Relaxed structures from a DFT study of the aqueous equilibrium [Co(H2O)6]²⁺ + C5H7NO4²⁻ ⇌ [Co(C5H7NO4)(H2O)3] + 3 H2O; ligand, in any protonation state: L-glutamate

They can include metastable forms and fragments. Learned potentials proposed many of the starting structures.

A dissolved species (5 C, 1 Co, 13 H, 1 N and 7 O atoms, quartet), relaxed in B3LYP-D4 in a continuum of water:
27
pbc="F F F"
Co -0.539 -0.471 0.988
N -0.992 0.05 -1.033
C 0.131 -0.402 -1.88
C 1.159 0.726 -2.111
C 1.482 1.631 -0.908
C 2.089 0.916 0.295
O 1.286 0.479 1.196
O 3.33 0.788 0.371
C 0.762 -1.676 -1.276
O 0.45 -1.977 -0.075
O 1.534 -2.342 -1.993
H -1.838 -0.467 -1.283
H -1.208 1.033 -1.211
H -0.235 -0.704 -2.874
H 2.081 0.274 -2.506
H 0.764 1.377 -2.906
H 0.576 2.163 -0.582
H 2.201 2.389 -1.252
O -2.378 -1.611 1.145
O -0.099 -1.367 2.915
O -1.563 1.107 2.045
H -2.918 -1.771 0.355
H -2.998 -1.302 1.825
H 0.79 -1.112 3.213
H -0.692 -1.111 3.639
H -2.215 1.593 1.514
H -0.96 1.786 2.389

A dissolved species (5 C, 1 Co, 15 H, 1 N and 8 O atoms, quartet), relaxed in B3LYP-D4 in a continuum of water:
30
pbc="F F F"
Co -0.727 -0.592 1.108
N 0.009 1.305 0.513
C -0.336 1.569 -0.908
C 0.912 1.767 -1.786
C 1.906 0.595 -1.842
C 1.427 -0.613 -2.656
O 1.303 -0.477 -3.898
O 1.188 -1.704 -2.04
C -1.3 0.5 -1.475
O -1.597 -0.507 -0.743
O -1.758 0.683 -2.618
H 1.017 1.382 0.666
H -0.415 2.017 1.11
H -0.908 2.509 -0.958
H 1.442 2.651 -1.397
H 0.581 2.024 -2.803
H 2.191 0.275 -0.829
H 2.821 0.962 -2.332
O -1.685 -2.514 1.505
O -2.484 0.278 2.036
O 0.943 -1.737 0.519
O 0.143 -0.484 3.09
H -2.107 -2.586 2.376
H -1.054 -3.25 1.47
H -2.416 0.393 2.998
H -3.317 -0.199 1.892
H 1.075 -1.716 -0.495
H 1.771 -1.403 0.895
H 0.839 0.184 3.203
H 0.538 -1.315 3.4

A dissolved species (5 C, 1 Co, 17 H, 1 N and 9 O atoms, quartet), relaxed in B3LYP-D4 in a continuum of water:
33
pbc="F F F"
Co -0.335 1.005 -1.653
N -1.452 -2.396 2.533
C -0.609 -1.278 2.115
C 0.852 -1.563 2.521
C 1.806 -0.367 2.489
C 2.233 0.125 1.11
O 2.439 -0.737 0.205
O 2.395 1.371 0.947
C -0.722 -0.952 0.614
O -0.554 0.267 0.281
O -0.969 -1.878 -0.2
H -1.169 -3.247 2.043
H -2.423 -2.225 2.265
H -0.941 -0.376 2.653
H 0.81 -1.938 3.556
H 1.249 -2.387 1.904
H 1.387 0.479 3.053
H 2.74 -0.655 3.004
O -1.473 -0.625 -2.445
O 0.974 2.514 -0.964
O -0.348 1.853 -3.621
O -2.002 2.323 -1.25
O 1.392 -0.126 -2.105
H -2.755 2.231 -1.855
H -0.789 2.714 -3.706
H -2.421 -0.444 -2.533
H 1.565 2.133 -0.25
H 1.874 -0.372 -1.256
H 1.204 -0.961 -2.559
H -1.376 -1.247 -1.662
H -2.371 2.188 -0.362
H -0.747 1.29 -4.303
H 0.533 3.283 -0.57

A dissolved species (5 C, 1 Co, 11 H, 1 N and 6 O atoms, quartet), relaxed in B3LYP-D4 in a continuum of water:
24
pbc="F F F"
Co 0.393 1.298 -0.434
N 0.222 -0.623 -1.233
C -1.103 -1.08 -0.754
C -0.997 -1.768 0.627
C -0.003 -1.191 1.656
C -0.321 0.194 2.213
O -0.932 0.302 3.293
O 0.074 1.219 1.539
C -2.097 0.105 -0.775
O -1.605 1.288 -0.865
O -3.311 -0.145 -0.708
H 0.952 -1.304 -1.011
H 0.212 -0.541 -2.253
H -1.524 -1.825 -1.447
H -0.682 -2.807 0.443
H -2.006 -1.822 1.062
H 0.018 -1.889 2.504
H 1.012 -1.17 1.23
O 0.996 3.028 -1.363
O 2.541 1.081 -0.015
H 1.94 3.171 -1.542
H 0.516 3.33 -2.151
H 3.04 0.683 -0.746
H 2.663 0.469 0.73

A dissolved species (5 C, 1 Co, 13 H, 1 N and 7 O atoms, quartet), relaxed in B3LYP-D4 in a continuum of water:
27
pbc="F F F"
Co -0.562 -1.034 -0.027
N 0.155 0.306 1.465
C 0.001 1.687 0.963
C 1.252 2.173 0.207
C 1.549 1.524 -1.158
C 2.065 0.088 -1.091
O 1.209 -0.868 -1.064
O 3.298 -0.112 -1.075
C -1.23 1.776 0.042
O -1.605 0.693 -0.526
O -1.764 2.887 -0.138
H 1.118 0.142 1.767
H -0.426 0.175 2.296
H -0.163 2.383 1.801
H 2.122 2.059 0.876
H 1.126 3.254 0.044
H 0.652 1.555 -1.795
H 2.325 2.128 -1.649
O 0.274 -2.838 0.849
O -1.373 -2.231 -1.635
O -2.325 -1.573 1.138
H -0.197 -3.658 0.63
H 1.183 -2.978 0.539
H -0.742 -2.349 -2.364
H -2.171 -1.863 -2.048
H -2.741 -2.419 0.908
H -3.028 -0.909 1.045

A dissolved species with 12 outer waters (5 C, 1 Co, 37 H, 1 N and 19 O atoms, quartet), relaxed in B3LYP-D4 in a continuum of water:
63
pbc="F F F"
Co -0.424 0.578 0.416
N -0.573 1.326 -1.576
C 0.531 0.796 -2.395
C 1.728 1.766 -2.44
C 2.113 2.432 -1.106
C 2.505 1.448 -0.016
O 1.614 1.151 0.866
O 3.655 0.964 -0.011
C 0.922 -0.601 -1.883
O 0.481 -0.945 -0.734
O 1.646 -1.316 -2.606
H -1.456 0.96 -1.939
H -0.635 2.343 -1.661
H 0.203 0.644 -3.436
H 2.592 1.23 -2.861
H 1.479 2.57 -3.148
H 1.29 3.063 -0.742
H 2.976 3.086 -1.298
O -2.503 -0.094 0.216
O -0.422 -0.632 2.169
O -1.26 2.234 1.475
H -2.641 -0.946 -0.28
H -2.89 -0.204 1.104
H 0.414 -0.54 2.698
H -1.17 -0.371 2.744
H -1.691 2.886 0.859
H -0.552 2.718 1.967
O 2.012 -0.198 3.217
H 2.528 -1.031 3.098
H 2.093 0.283 2.359
O -2.95 -0.141 -3.242
H -3.429 0.521 -2.705
H -2.891 -0.922 -2.654
O 0.999 3.22 2.619
H 1.39 2.507 2.066
H 1.138 2.931 3.534
O 3.45 -2.516 2.779
H 3.853 -2.227 1.916
H 2.829 -3.22 2.538
O -2.814 0.52 2.985
H -3.294 0.788 3.782
H -2.406 1.335 2.614
O -1.273 -4.376 -1.04
H -0.53 -4.088 -0.451
H -1.708 -5.102 -0.568
O -2.457 3.816 -0.345
H -3.081 3.15 -0.723
H -3.017 4.527 0.002
O -2.912 -2.242 -1.323
H -3.813 -2.591 -1.25
H -2.314 -3.032 -1.222
O -3.939 1.7 -1.271
H -4.882 1.686 -1.047
H -3.509 1.056 -0.655
O 3.076 -3.245 -1.286
H 2.418 -3.521 -0.616
H 2.57 -2.581 -1.818
O 4.496 -1.623 0.452
H 4.032 -2.175 -0.225
H 4.146 -0.71 0.33
O 0.808 -3.352 0.391
H 0.71 -2.433 0.022
H 0.737 -3.256 1.352

A dissolved species with 12 outer waters (5 C, 1 Co, 41 H, 1 N and 21 O atoms, quartet), relaxed in B3LYP-D4 in a continuum of water:
69
pbc="F F F"
Co -0.857 0.726 -0.969
N -0.709 -2.945 3.016
C -0.023 -1.693 2.676
C 1.507 -1.747 2.872
C 2.213 -0.39 2.784
C 2.319 0.216 1.39
O 2.502 -0.546 0.409
O 2.256 1.489 1.28
C -0.385 -1.321 1.238
O -0.595 -0.094 0.982
O -0.454 -2.24 0.381
H -0.516 -3.189 3.989
H -0.347 -3.712 2.444
H -0.423 -0.907 3.333
H 1.678 -2.157 3.88
H 1.944 -2.462 2.157
H 1.74 0.333 3.462
H 3.254 -0.51 3.132
O -1.895 -1.121 -1.492
O 0.147 2.463 -0.224
O -1.24 1.632 -2.843
O -2.748 1.557 -0.383
O 0.972 0.037 -1.695
H -3.285 0.846 0.033
H -2.124 2.025 -2.899
H -2.765 -1.091 -1.027
H 0.891 2.168 0.357
H 1.613 -0.136 -0.954
H 0.989 -0.788 -2.249
H -1.343 -1.708 -0.898
H -2.641 2.281 0.276
H -1.115 1.099 -3.676
H -0.458 3.007 0.332
O 1.487 -3.766 -0.802
H 0.814 -3.286 -0.266
H 1.188 -4.687 -0.814
O -1.522 -2.209 -3.937
H -1.821 -1.872 -3.055
H -2.168 -2.874 -4.218
O -3.339 -2.356 2.474
H -2.394 -2.644 2.689
H -3.856 -3.175 2.461
O 1.448 2.974 3.366
H 1.815 2.455 2.6
H 1.359 3.881 3.038
O -1.873 3.513 1.295
H -1.642 2.953 2.088
H -2.168 4.374 1.624
O 1.145 -2.268 -3.119
H 0.238 -2.424 -3.456
H 1.258 -2.891 -2.363
O 4.436 0.402 -2.528
H 4.174 1.146 -1.93
H 5.391 0.509 -2.649
O -3.958 -0.816 0.304
H -3.716 -1.375 1.09
H -4.908 -0.946 0.171
O 3.67 2.476 -0.894
H 2.999 2.986 -1.401
H 3.166 2.109 -0.128
O -0.823 0.172 -5.053
H -1.387 0.437 -5.795
H -1.136 -0.729 -4.792
O -1.022 1.727 3.071
H -0.147 2.14 3.259
H -0.839 1.063 2.367
O 1.552 3.769 -2.214
H 0.947 3.385 -1.537
H 1.526 4.726 -2.061

A dissolved species with 12 outer waters (5 C, 1 Co, 37 H, 1 N and 19 O atoms, quartet), relaxed in B3LYP-D4 in a continuum of water:
63
pbc="F F F"
Co 0.509 -0.784 0.184
N 1.141 0.726 1.565
C 1.035 2.064 0.954
C 2.374 2.541 0.36
C 2.884 1.804 -0.892
C 3.169 0.327 -0.676
O 2.256 -0.511 -0.991
O 4.268 -0.03 -0.18
C -0.071 2.06 -0.112
O -0.466 0.933 -0.548
O -0.519 3.159 -0.516
H 2.07 0.586 1.978
H 0.476 0.659 2.337
H 0.739 2.808 1.71
H 3.13 2.493 1.159
H 2.262 3.603 0.099
H 2.157 1.907 -1.711
H 3.82 2.289 -1.206
O 1.419 -2.323 1.279
O -0.211 -2.085 -1.406
O -1.335 -1.286 1.231
H 0.868 -3.116 1.448
H 2.34 -2.588 1.024
H 0.556 -2.38 -1.958
H -0.8 -1.542 -1.984
H -1.259 -2.206 1.576
H -2.137 -1.281 0.648
O -1.533 -4.424 -0.766
H -2.483 -4.294 -0.912
H -1.112 -3.576 -1.048
O -4.048 1.411 0.689
H -3.341 1.392 1.374
H -3.74 2.058 0.005
O 0.173 5.579 0.579
H -0.66 6.074 0.591
H -0.066 4.697 0.203
O -1.989 -0.244 -2.458
H -2.669 -0.594 -1.837
H -1.47 0.362 -1.877
O 3.985 -2.704 0.495
H 4.616 -2.887 1.207
H 4.159 -1.765 0.227
O 2.192 -2.702 -2.545
H 2.457 -1.954 -1.957
H 2.569 -3.494 -2.133
O -3.177 3.164 -1.245
H -2.205 3.164 -1.073
H -3.282 2.725 -2.119
O -3.387 1.791 -3.686
H -2.921 0.991 -3.34
H -4.291 1.494 -3.874
O -0.746 -3.933 1.775
H -1.01 -4.565 2.46
H -1.102 -4.273 0.915
O -1.997 1.046 2.571
H -1.751 0.152 2.24
H -2.334 0.901 3.468
O -3.547 -1.01 -0.331
H -4.307 -1.605 -0.251
H -3.838 -0.126 0.033
O 4.04 0.095 2.652
H 3.912 -0.832 2.902
H 4.227 0.061 1.692
